## F5 O1 V2 (P1, no. 1)
r2SCAN+U results
mean Bader charge (V): 2.24 e
mean Bader charge (O): -0.90 e
mean Bader charge (F): -0.71 e

## Au2 Na2 S1 Se1 (Amm2, no. 38)
r2SCAN results
mean Bader charge (Na): 0.87 e
mean Bader charge (Au): -0.15 e
mean Bader charge (Se): -0.67 e
mean Bader charge (S): -0.76 e